Ni(CH2CHCH2)Cp adsorbed on Al/Ni-terminated NiAl(110) precovered with 3.0 (Cp) per nm², surface cell area 1.64 nm²
functional: r2SCAN+rVV10//rev-vdW-DF2
remark: the same calculation in rev-vdW-DF2 missed its lab check on clean surfaces; the clean surface's cell may differ in width
change in adsorbate binding energy from the clean surface (positive = weakened, negative = strengthened): 0.06 eV